First-principles data

Compound & Symmetry & Case & Method & Result & expt. \\
\hline
AlGa$_5$N$_6$ & Cm & ε$_{biax}$ = +1.5% in the (100) plane & PBEsol+D3(BJ) & m$_e$* 0.17 mₑ & - \\
InLiSe$_2$ & P3m1 & - & DFT (r2SCAN) & volume per atom 26.4 Å^3/atom & - \\
ordered InP$_{0.25}$Sb$_{0.75}$ & Cm & ε$_{biax}$ = +0.8% in the (010) plane & DFT-PBEsol & longest center-to-vertex distance in the In coordination polyhedron 2.881 Å; perpendicular strain ε$_⊥$ along the (010) normal -0.552 % & - \\
Al$_2$NP & P3m1 & ε$_{biax}$ = -2.25% in the (10$\bar{1}$0) plane & optB86b-vdW & E(ε) − E(0) 12.08 meV per atom; average of the two in-plane principal stresses (tension taken as positive) -5.728 GPa & - \\
SnMn$_3$ & P6$_3$/mmc & ε$_{biax}$ = -1% in the (0001) plane & MACE-MPA-0 (machine-learned potential) & E(ε) − E(0) 1.892 meV per atom; average of the two in-plane principal stresses (tension taken as positive) -2.334 GPa & - \\
Bi$_2$Sb$_2$SeTe$_5$ & - & nanosheet & optB86b-vdW & theoretical band gap E$_g$ 0.80 eV & - \\
Cd6Se5Te & R3 & +3% uniaxial strain along [0001], other dimensions held & r2SCAN+D3(BJ) & m$_e$* 0.09 mₑ & - \\
Ni & Fm$\bar{3}$m & - & DFT (r2SCAN) & electronic density of states near the Fermi level (within about 0.2 eV) 1.273 states/eV per atom; mean Fermi velocity ⟨v$_F$⟩ 3.437 10⁵ m/s; spin polarization around the Fermi energy -77.55 %; largest atomic spin magnetic moment 0.738 μB & ordered moment 0.6 μB (fcc, for Ni, 0 K, neutron diffraction) \\
ordered W$_{0.5}$Mo$_{0.5}$O$_3$ & P2$_1$/m & uniaxial strain ε = -3% along [001] & rev-vdW-DF2 & direction-averaged hole mass m$_h$ (harmonic mean) 1.767 mₑ; E(ε) − E(0) 1.641 meV per atom; stress along the uniaxial loading direction (positive for tension) -1.032 GPa & - \\
SbGa$_2$PAs$_2$ & Cm & - & DFT (r2SCAN) & avg. NN distance at the Sb site (4 neighbors) 2.744 Å & - \\
SnGeSi2O8 & Cmm2 & -3% biaxial strain in the (001) plane & DFT (r2SCAN) & longest center-to-vertex distance in the O coordination polyhedron 2.164 Å; perpendicular strain ε$_⊥$ along the (001) normal 1.937 % & - \\
HfZrTi2N4 & Cmmm & - & DFT-PBE & ΔH$_f$ -1.69 eV atom⁻¹ & - \\